GaSb with 10^18.87 beryllium dopant atoms per cubic centimetre, synthesized at 680 °C with the anion share set to 0.8
functional: VASP (PBEsol with hybrid band edges)
log₁₀ of the free-hole density nh in cm⁻³: 18.88
common logarithm of the compensating charge per cubic centimetre: 15.65
log10 of the solubility limit in cm⁻³: 20.02
supersaturation (μ − μ_sat): -0.487 eV

Al-doped 4H-SiC (10^17 cm⁻³) grown at 1950 °C with an anion share of 0.3
functional: our DFT code (r²SCAN)
log₁₀ of the free-hole density nh in cm⁻³: 16.73
EA − EV: 0.160 eV
supersaturation (μ − μ_sat): -2.09 eV

30% WS2-alloyed WSe2:Nb (N_Nb = 10^20.62 cm⁻³, T_growth = 820 °C, anion share = 0.7)
functional: HSE06 defect energies with mass action
log₁₀ of the free-hole density nh in cm⁻³: 20.62
supersaturation (μ − μ_sat): -0.0401 eV

GaP with 10^19.5 magnesium dopant atoms per cubic centimetre, synthesized at 1000 °C with the anion share set to 0.55
functional: VASP (PBEsol with hybrid band edges)
log₁₀ of the free-hole density nh in cm⁻³: 18.72
EA − EV: 0.0392 eV
supersaturation (μ − μ_sat): 0.313 eV

GaAs, doped with 10^19.6 cm⁻³ Zn, grown at 475 °C with anion share 0.7 and 10^−1 bar of hydrogen, annealed at 475 °C
functional: HSE (33% exact exchange) defect energies in mass action
log₁₀ of the free-hole density nh in cm⁻³: 19.60
common logarithm of the compensating charge per cubic centimetre: 16.18
supersaturation (μ − μ_sat): 0.0851 eV

GaAs, doped with 10^20.4 cm⁻³ Be, grown at 900 °C with anion share 0.5
functional: VASP (PBEsol with hybrid band edges)
log₁₀ of the free-hole density nh in cm⁻³: 20.17
EA − EV: 0.0202 eV
log10 of the solubility limit in cm⁻³: 20.20
supersaturation (μ − μ_sat): 0.0495 eV

GaSe with 10^17.5 cadmium dopant atoms per cubic centimetre, synthesized at 600 °C with the anion share set to 0
functional: HSE06 defect energies in mass action
log₁₀ of the free-hole density nh in cm⁻³: 14.15
common logarithm of the compensating charge per cubic centimetre: 17.27

ZnTe grown at 1000 °C and anion share 0.3 with As and S doping concentrations of 10^19.42 and 10^20.7 cm⁻³
functional: VASP (PBEsol with hybrid band edges)
log₁₀ of the free-hole density nh in cm⁻³: 19.40
EA − EV: 0.0495 eV
common logarithm of the compensating charge per cubic centimetre: 18.04
supersaturation (μ − μ_sat): -0.0169 eV

MoS2 with 10^16.8 niobium dopant atoms per cubic centimetre, synthesized at 675 °C with the anion share set to 0.1
functional: VASP (PBEsol)
log₁₀ of the free-hole density nh in cm⁻³: 16.69
supersaturation (μ − μ_sat): -0.953 eV

WSe2 doped to 10^20.5 cm⁻³ with niobium, grown at 1100 °C in 10^0 bar of hydrogen with the anion chemical potential a fraction 0.75 of the way from the anion-poor to the anion-rich limit, and subsequently annealed at 800 °C
functional: VASP (PBEsol with hybrid band edges)
log₁₀ of the free-hole density nh in cm⁻³: 20.50
EA − EV: 0.139 eV
log10 of the solubility limit in cm⁻³: 20.91
supersaturation (μ − μ_sat): -0.235 eV

MoSe2 with 10^20.6 niobium dopant atoms per cubic centimetre, synthesized at 1100 °C with the anion share set to 0.7
functional: HSE06 defect energies with mass action
log₁₀ of the free-hole density nh in cm⁻³: 20.60
log10 of the solubility limit in cm⁻³: 20.94
supersaturation (μ − μ_sat): -0.228 eV

SnSe with 10^17.7 sodium dopant atoms per cubic centimetre, synthesized at 360 °C with the anion share set to 1
functional: VASP (PBEsol)
log₁₀ of the free-hole density nh in cm⁻³: 19.72
log10 of the solubility limit in cm⁻³: 20.43
supersaturation (μ − μ_sat): -0.497 eV